| Crystal | Space group | Case | Method | Remark | Conduction-band effective mass [mₑ] | measured |
|---|---|---|---|---|---|---|
| gallium telluride (GaTe) | - | two-dimensional structure | DFT (PBEsol) | - | 0.27 | - |
| magnesium metasilicate (MgSiO₃) | Cm, no. 8 | at 10 GPa | r2SCAN meta-GGA | - | 0.41 | - |
| ordered ZnS₀.₅Se₀.₅ | P3m1, no. 156 | +3% biaxial strain in the (0001) plane | DFT (PBEsol) | - | 0.12 | - |
| Mg4S3Te | Pm | +2.25% uniaxial strain along [010], other dimensions held | SCAN | - | 0.26 | - |
| TiC₂O₆ | C222, no. 21 | - | optB88-vdW | - | 2.02 | - |
| BaH₂GeO₄ | I4̄2d, no. 122 | - | mBJ | - | 0.56 | - |
| brookite titanium dioxide | - | -0.5% biaxial strain in the (001) plane | RPBE | - | 1.49 | unstrained TiO2 (anatase, I41/amd): electron mass = 1 m_e (single crystal) |
| ordered Sn₀.₅Ge₀.₅Se₀.₅Te₀.₅ | R3m, no. 160 | +1.12% shear strain between [0001] and [1-100] | DFT (PBE) | - | 0.25 | - |
| ordered Cd₀.₅Hg₀.₅Br₂ | P4̄m2, no. 115 | - | PBE+D3 | - | 0.29 | - |
| MgSn₅O₆ | Pm, no. 6 | at 7.5 GPa | PBE+D3(BJ) | doubtful: the gap is so narrow that the bands may be inverted | 0.46 | - |
| ordered W₀.₅Mo₀.₅Te₂ | P6̄m2, no. 187 | - | GLLB-SC | - | 0.47 | - |
| silicon diselenide (SiSe₂) | Ibam, no. 72 | - | PBE+D3 | - | 0.72 | - |
| Au₂GeS₃ | Fdd2, no. 43 | - | DFT (PBEsol) | - | 0.37 | - |
| ordered W₀.₅Mo₀.₅S₀.₅Se₁.₅ | Cm, no. 8 | - | optB88-vdW | doubtful | 0.54 | - |
| silica (SiO₂) | P6₂22, no. 180 | - | DFT (PBE) | - | 0.51 | SiO2 (amorphous): electron mass = 0.5 m_e (film, tunnelling effective mass, thermally grown thin oxide, Fowler-Nordheim tunnelling) |
| ordered Ga₀.₇₅Al₀.₂₅As | P3m1, no. 156 | at 3 GPa | DFT-LDA | - | 0.09 | - |
| BaPbZr₂O₆ | Pmm2, no. 25 | -2.4% uniaxial strain along [100] | DFT (PBE) | doubtful | 0.70 | - |
| MoCrO₆ | Amm2, no. 38 | -0.75% biaxial strain in the (001) plane | LAK | - | 1.02 | - |
| YInAlN₃ | P3m1, no. 156 | -1% biaxial strain in the (0001) plane | DFT (PBEsol) | - | 0.43 | - |
| MgCdSn2O6 | R3 | - | DFT (PBEsol) | - | 0.20 | - |
| bromargyrite (silver bromide) | - | +0.5% biaxial strain in the (111) plane | r2SCAN meta-GGA | - | 0.22 | unstrained AgBr (Fm-3m): electron mass = 0.289 m_e |
| Sr₂GaNbO₆ | Fm3̄m, no. 225 | - | RPBE | doubtful | 1.24 | - |
| BaSr2Ti3O9 | Cmmm | - | DFT (PBEsol) | - | 0.55 | - |
| ScYAl₂O₆ | P3̄m1, no. 164 | at 5 GPa | DFT (PBE) | - | 0.43 | - |
| Cs₆ZnSnS₆ | Cm, no. 8 | +2.4% biaxial strain in the (100) plane | DFT (PBEsol) | - | 0.41 | - |
| Al₃Sb₂Bi | I4̄m2, no. 119 | - | DFT-LDA | - | 0.06 | - |
| ilmenite-type zinc metastannate | R3̄, no. 148 | +1% biaxial strain in the (0001) plane | DFT (PBEsol) | - | 0.18 | - |
| PbSbS₂Br | C2/m, no. 12 | - | DFT (PBE) | - | 0.32 | - |
| Ga₅AlP₃As₃ | Pmm2, no. 25 | - | DFT (PBEsol) | doubtful | 0.16 | - |
| CdHgBe₃Se₅ | Imm2, no. 44 | - | DFT (PBE) | - | 0.14 | - |
| ordered AlP₀.₆₂₅As₀.₃₇₅ | Pm, no. 6 | on the lattice of Ga8P5As3 | PBE+D3(BJ) | doubtful | 0.32 | - |
| Zn5S3Te2 | C2 | - | DFT (PBEsol) | - | 0.12 | - |